First-principles data

[PBEsol on HSE06 geometries] 4H-SiC [P63mc], Ti on Si's site next to interstitial O, 4H polytype, charge +1, spin 1/2, on the quasi-cubic site of Si, about Cs symmetry, nucleus: Ti with 1 O at 1.93 Å and 5 C at 1.97 to 2.83 Å, part of the defect, 2.35 Å from the atom with the most spin: net spin within the atom's Voronoi cell = 0.138 electrons